Q: What does rVV10 give for Pt₄Te₇S [P3]?
A: The density of states within about 0.4 eV of the Fermi level is 0.409 states/eV per atom.

Q: What does GGA-PBE give for the (110) Fe₂PtNi surface [Pmmm] (8.5 Å thick)?
A: The computed band gap is 0.00 eV.